formula, space group, case, functional, mean density of states in a window of roughly ±0.4 eV centred on EF [states/eV per atom]
PtPd3Ag2 intermetallic, P21/m, -, vdW-DF-C09, 1.004
Pt2S2SeTe, P2/m, "neutral S-on-Se antisite defect, 24-atom cell", HSE03, 0.112
ScZrAl, I4mm, "Ta substituting for Zr, 1 in 9", r2SCAN+SOC, 0.782
ZrTi5C6 (zirconium titanium carbide), P-3m1, -, HSE06, 0.106